Simulation summary

Crystal, Space group, Case, Theory, Volume [Å3/atom]
tetragonal Cs₂Lu₂Bi₂S, I4/mmm, +1.6% uniaxial strain parallel to [100], PBEsol, 36.8
tetragonal NiAl₄, I4/m, ε_biax = +1.2% in the (001) plane, PET-OMat-S (machine-learned potential), 14.7
MoOs3, Pmmn, +0.75% biaxial strain in the (100) plane, r²SCAN, 14.5
orthorhombic AlTi₂C, Cmmm, -, PET-OMat-S (machine-learned potential), 14.0